Calculated properties

Compound & Symmetry & experimental value & Functional & Formation energy per atom [eV/atom] \\
\hline
magnesium thioaluminate (MgAl$_2$S$_4$) & Fd$\bar{3}$m, No. 227 & - & HSEsol & -1.37 \\
CaPb$_3$N & Pm$\bar{3}$m, No. 221 & - & GGA-PBE & 0.34 \\
TlLaHf2S6 & P21/m & - & r2SCAN+rVV10 & -1.82 \\
BaBi$_2$O$_4$ & P6$_3$/mmc, No. 194 & - & r2SCANh & -1.68 \\
potassium dithioferrate (KFeS$_2$) & R$\bar{3}$c, No. 167 & - & r²SCAN & -0.95 \\
behierite (tantalum borate) & - & - & HSE06 & -2.80 \\
LiScTi2O6 & Pmc21 & - & r²SCAN & -3.33 \\
Pd5Sn3 & Pbam & - & GGA-PBE & -0.47 \\
EuPt$_2$ & P6$_3$/mmc, No. 194 & - & r²SCAN & -0.99 \\
Cs5Pt4Tl & I4mm & - & r²SCAN & 0.14 \\
orthorhombic manganese phosphide & Pnma, No. 62 & formation enthalpy = -113 kJ/mol & GGA-PBE & -0.62 \\
LuHfIr$_2$ & Fm$\bar{3}$m, No. 225 & - & GGA-PBE & -0.87 \\